First-principles data

a-Si3N4 with 4.3 NH2/nm² and 4.3 NH/nm², etch step (*N)2(*NH)Si(NH2) + HF(g) + NH3(g) → (*N)(*NH)SiF(NH2) + *NH + NH3(g) (HF breaking the Si-N back bond (to *N), with NH3 as the proton's relay), reaction site: Si, initial bonds to N: 1.71, 1.71, 1.81 and 1.85 Å, bond broken: 1.81 Å, cell area: 1.16 nm²
functional: r2SCAN+rVV10
remark: this method missed its lab check on barriers; a lower path may exist; its edge-sharing tetrahedra may be unusually reactive; one patch of a glass that a learned potential made; one site of one small amorphous model; the surface is metastable, as it has a lower form
transition-state energy (relative to the separated reactants): 0.38 eV
reverse barrier (from the adsorbed products): 1.00 eV